DFT results

rhombohedral GaAlSb₂ (No. 160), -3% (0001) biaxial strain
functional: HSE06@PBE
calculated E_gap: 1.0 eV

trigonal CuInNF (No. 156)
functional: HSEsol
remark: doubtful: the step to a band edge, which was taken from another method's bands, may not hold here
calculated E_gap: 1.1 eV